DFT results

Within transition-state theory on HSE06-D3(BJ)//r2SCAN+rVV10, the etch step (*Si)(*SiH)SiF2 + HF(g) → (*SiH)SiF3 + *SiH (HF breaking the Si-Si back bond; once the site has reacted with 1 HF) on Si(110), with one H on each top Si atom (1.25 nm² cell) (remark: r2SCAN+rVV10 missed its lab check on barriers; a higher saddle may lie on the way) is found to have a log10 of the rate of crossing the barrier in s⁻¹ (from the gas at 1 Torr, per free site, 25 °C) of -15.8, a log10 of the rate of crossing the barrier in s⁻¹ (from the gas at 1 Torr, per free site, 250 °C) of -7.9, a log10 of the rate of crossing the barrier in s⁻¹ (from the gas at 1 Torr, per free site, 600 °C) of -3.6, a log10 of the rate constant of crossing the barrier in s⁻¹ (from the adsorbed state, 25 °C) of -10.2 and a log10 of the rate constant of crossing the barrier in s⁻¹ (from the adsorbed state, 250 °C) of -0.9.
The reaction SiCl2(g) + H* → SiHCl2* (insertion in a surface bond) at a surface Ge atom next to Si on H-terminated Si(001)-(2×1) (surface cell area 2.36 nm²) was studied in transition-state theory on ωB97M-V//r2SCAN+rVV10 (remark: not checked against measurements), where its log10 of the rate of crossing the barrier in s⁻¹ (from the gas at 1 Torr, per free site, 400 °C) equals -1.3, its log10 of the rate of crossing the barrier in s⁻¹ (from the gas at 1 Torr, per free site, 600 °C) equals -0.6, its log10 of the rate of crossing the barrier in s⁻¹ (from the gas at 1 Torr, per free site, 800 °C) equals -0.1, its log10 of the rate of crossing the barrier in s⁻¹ (from the gas at 1 Torr, per free site, 1000 °C) equals 0.3, its log10 of the rate constant of crossing the barrier in s⁻¹ (from the adsorbed state, 400 °C) equals 6.7 and its log10 of the rate constant of crossing the barrier in s⁻¹ (from the adsorbed state, 600 °C) equals 8.1.
The reaction SiH3Cl(g) → SiH2Cl* + H* (dissociative adsorption) at two bonded surface atoms (bare Ge and bare Ge) on otherwise H-covered Ge(110) (1.36 nm² cell) was studied in transition-state theory on rev-vdW-DF2//r2SCAN+rVV10 (remark: r2SCAN+rVV10 missed its lab check on barriers), where its log10 of the rate of crossing the barrier in s⁻¹ (from the gas at 1 Torr, per free site, 300 °C) equals -2.9, its log10 of the rate of crossing the barrier in s⁻¹ (from the gas at 1 Torr, per free site, 400 °C) equals -2.3, its log10 of the rate of crossing the barrier in s⁻¹ (from the gas at 1 Torr, per free site, 500 °C) equals -1.8, its log10 of the rate constant of crossing the barrier in s⁻¹ (from the adsorbed state, 300 °C) equals 5.3, its log10 of the rate constant of crossing the barrier in s⁻¹ (from the adsorbed state, 400 °C) equals 6.3 and its log10 of the rate constant of crossing the barrier in s⁻¹ (from the adsorbed state, 500 °C) equals 7.0.
The reaction O-SiCl3* + NH3 → O-SiCl2(NH2)* + HCl (co-reactant's ligand exchange; following O-H* + SiCl4 → O-SiCl3* + HCl; the grafted Si is bonded to one O of the surface) on α-cristobalite SiO2(101) surface with a single-silanol density of 4.9 nm⁻² (surface cell area 1.63 nm²) was studied in transition-state theory on rev-vdW-DF2//r2SCAN+rVV10 (remark: r2SCAN+rVV10 missed its lab check on barriers; the products lie above the transition state), where its log10 of the rate of crossing the barrier in s⁻¹ (from the gas at 1 Torr, per free site, 100 °C) equals 2.8, its log10 of the rate of crossing the barrier in s⁻¹ (from the gas at 1 Torr, per free site, 200 °C) equals 2.9, its log10 of the rate of crossing the barrier in s⁻¹ (from the gas at 1 Torr, per free site, 300 °C) equals 2.9, its log10 of the rate of crossing the barrier in s⁻¹ (from the gas at 1 Torr, per free site, 400 °C) equals 3.0, its log10 of the rate constant of crossing the barrier in s⁻¹ (from the adsorbed state, 100 °C) equals 4.6 and its log10 of the rate constant of crossing the barrier in s⁻¹ (from the adsorbed state, 200 °C) equals 6.4.
Within transition-state theory on rev-vdW-DF2//r2SCAN+rVV10, the ligand transfer F* + Zn(CH3)2 → CH3* + ZnF(CH3), which hands CH3 to a top Al atom (originally bonded to 3 O and 3 F) on fluorinated α-Al2O3(0001) with 15.3 F/nm² (surface unit cell of 1.37 nm²) (remark: r2SCAN+rVV10 missed its lab check on barriers; a surface atom is also pulled from its site; the products lie above the transition state) is found to have a log10 of the rate of crossing the barrier in s⁻¹ (from the gas at 1 Torr, per free site, 150 °C) of -16.9, a log10 of the rate of crossing the barrier in s⁻¹ (from the gas at 1 Torr, per free site, 250 °C) of -13.3, a log10 of the rate of crossing the barrier in s⁻¹ (from the gas at 1 Torr, per free site, 350 °C) of -10.7, a log10 of the rate constant of crossing the barrier in s⁻¹ (from the adsorbed state, 150 °C) of -8.4, a log10 of the rate constant of crossing the barrier in s⁻¹ (from the adsorbed state, 250 °C) of -4.4 and a log10 of the rate constant of crossing the barrier in s⁻¹ (from the adsorbed state, 350 °C) of -1.7.
The reaction N-H* + SiMe3Cl → N-SiMe2Cl* + CH4 (first ligand exchange) on β-Si3N4(0001) with 6.0 NH2 and 6.0 NH per nm² (1.50 nm² cell) was studied in transition-state theory on r2SCAN+rVV10 (remark: this method missed its lab check on barriers; a higher saddle may lie on the way), where its log10 of the rate of crossing the barrier in s⁻¹ (from the gas at 1 Torr, per free site, 100 °C) equals -24.1, its log10 of the rate of crossing the barrier in s⁻¹ (from the gas at 1 Torr, per free site, 200 °C) equals -19.2, its log10 of the rate of crossing the barrier in s⁻¹ (from the gas at 1 Torr, per free site, 300 °C) equals -15.9, its log10 of the rate of crossing the barrier in s⁻¹ (from the gas at 1 Torr, per free site, 400 °C) equals -13.6, its log10 of the rate constant of crossing the barrier in s⁻¹ (from the adsorbed state, 100 °C) equals -17.8 and its log10 of the rate constant of crossing the barrier in s⁻¹ (from the adsorbed state, 200 °C) equals -11.7.